Simulation summary

Compound  Symmetry  System  Theory  Remark  Result
GaAlBP3  Cm  -  r²SCAN  -  average volume per atom 17.2 Å^3/atom
Ni5In2Pb  I4/mmm  -  AM05  -  density of states within about 0.2 eV of the Fermi energy 0.656 states/eV per atom
Ni2Ag2Sn3  Amm2  -  PBEsol  -  Debye temperature from elastic constants 214.6 K
RbCdInCl6  P312  -  HSE06  doubtful: it includes the strain energy of another functional's geometry  ΔEf -1.44 eV atom⁻¹
K2LiBi  Cmcm  -  PET-MAD-S 1.6 (machine-learned potential)  -  polycrystalline shear modulus in the Voigt-Reuss-Hill approximation 8.07 GPa; Hill-averaged Young's modulus 20.06 GPa; Poisson's ratio (Hill) 0.243; longitudinal acoustic velocity (polycrystalline average) 2.708 km s⁻¹; transverse sound velocity vt of the polycrystalline aggregate 1.577 km s⁻¹; Debye temperature from elastic constants 155.4 K
La  Im-3m  at 2 GPa  TM  -  density of states within about 0.2 eV of the Fermi energy 2.710 states/eV per atom; average electron speed at the Fermi level 3.194 10⁵ m/s
MgZn2HgS4  I-4  -  PET-MAD-S 1.6+D3(BJ) (machine-learned potential)  -  softest optical mode frequency at q = 0 (negative if unstable) 49.71 cm^-1
MgPdAu6  I4/mmm  -  PET-OMat-S (machine-learned potential)  -  softest optical mode frequency at q = 0 (negative if unstable) 49.24 cm^-1
TaCoCu2  Pmmn  -  SevenNet-l3i5 (machine-learned potential)  -  polycrystalline shear modulus in the Voigt-Reuss-Hill approximation 29.64 GPa; Hill-averaged Young's modulus 83.97 GPa; Poisson's ratio (Hill) 0.416; longitudinal acoustic velocity (polycrystalline average) 4.171 km s⁻¹; transverse sound velocity vt of the polycrystalline aggregate 1.578 km s⁻¹; Debye temperature from elastic constants 227.9 K
TiMo3S2Te6  P3m1  -  rev-vdW-DF2  -  density of states within about 0.4 eV of the Fermi energy 0.362 states/eV per atom
NaSr2Fe2N3  C2/c  -  mTASK  -  net magnetization 0.00 μB/atom
U4ReOsAl6  P-3m1  +4.5% strain applied along the [0001] axis  PBEsol  -  net magnetization 0.67 μB/atom